r2SCAN+rVV10 gives a free-standing (001) film of 6 cation layers cut from polar orthorhombic (Pca21) HfO2 (polar axis c, with 2 × (OH⁻ added on the positive face and H⁺ added on the negative face) per 26 Å² cell, faces named by its polarization as cut) (remark: not checked against measurements; the film left that phase as it relaxed, and what it became depends on the search; rough, as the bare film leaves this phase) an energy change from the bare film (per pair of charges put on the faces, taking up H2O, negative if favorable) of -2.292 eV. PBEsol on r2SCAN+rVV10 geometries predicts that a free-standing (001) film of 6 cation layers cut from polar orthorhombic (Pca21) Hf0.5Zr0.5O2 (polar axis c, Hf and Zr in alternate planes, at +1.5% biaxial strain, with 1 × (OH⁻ added on the positive face and H⁺ added on the negative face) per 27 Å² cell) (remark: not checked against measurements; rough, as the bare film leaves this phase) has an energy change from the bare film (per pair of charges put on the faces, taking up H2O, negative if favorable) of -0.904 eV. HSE06 on r2SCAN+rVV10 geometries gives a free-standing (001) film of 6 cation layers cut from polar orthorhombic (Pca21) ZrO2 (polar axis c, with 1 × (F⁻ added on the positive face and H⁺ added on the negative face) per 27 Å² cell) (remark: not checked against measurements; rough, as the bare film leaves this phase) an energy change from the bare film (per pair of charges put on the faces, taking up HF, negative if favorable) of -1.270 eV.